Simulation summary

tetragonal Co$_3$RuCu$_2$Al$_6$ (space group #107) by mBEEF (remark: doubtful: it includes the strain energy of another functional's geometry) → mixing energy relative to Ru$_2$CuAl$_3$ and Co$_2$CuAl$_3$ in the P4/mmm structure 3.732 meV atom⁻¹